compound  space group  case  method  Ni–host binding energy for a single guest atom [eV]  V(host + one Ni atom) − V(host) [Å3]  net cell magnetic moment change ΔM for one added Ni atom [μ_B]
Mo5C2  C2/c  interstitial Ni  r2SCAN  -2.71  12.1  0.00
orthorhombic Nb3N  Pnma  Ni_i defect  r2SCAN  -0.47  12.0  0.00
hexagonal Zr2AlN  P6_3/mmc  Ni_i defect  r2SCAN  0.72  4.7  0.00
Ti5TaC5  C2/m  interstitial Ni  r2SCAN  -2.38  8.5  0.00